First-principles data

Crystal	Case	Method	Remark	Result
clean Cu(111)	reaction HfCp2Cl2 → Hf(C5H5)2Cl* + Cl* (HfCp2Cl2 = dichlorobis(cyclopentadienyl)hafnium) at a full inhibitor layer of acetic acid (bound by AcOH → C2H3O2* + ½ H2; 6.7 per nm²), less one molecule per cell,, cell footprint 1.48 nm²	r2SCAN+rVV10	the inhibitors move aside, over an unknown barrier	reacting Hf-Cl distance at the transition state 3.64 Å; reacting Cl-Cu distance at the transition state 2.42 Å
clean Ru(0001)	reaction HfCp2Cl2 → Hf(C5H5)2Cl* + Cl* (HfCp2Cl2 = dichlorobis(cyclopentadienyl)hafnium) at a full inhibitor layer of aniline (bound by aniline → C6H6N* + ½ H2; 1.9 per nm²), less one molecule per cell,, cell footprint 1.57 nm²	r2SCAN+rVV10	an unconfirmed saddle	reacting Hf-Cl distance at the transition state 3.02 Å; reacting Hf-Ru distance at the transition state 2.99 Å; reacting Cl-Ru distance at the transition state 2.49 Å
clean W(110)	reaction HfCl4 → HfCl3* + Cl* at a full inhibitor layer of benzotriazole (bound by benzotriazole → C6H5N3*; 2.0 per nm²), cell footprint 1.48 nm²	r2SCAN+rVV10	-	reacting Hf-Cl distance at the transition state 2.65 Å; reacting Cl-W distance at the transition state 2.97 Å
clean Co(0001)	reaction HfCl4 → HfCl3* + Cl* at a full inhibitor layer of ethanol (bound by EtOH → C2H5O* + ½ H2; 5.4 per nm²), cell footprint 1.47 nm²	r2SCAN+rVV10	the inhibitors move aside, over an unknown barrier	reacting Hf-Cl distance at the transition state 2.92 Å; reacting Cl-Co distance at the transition state 2.29 Å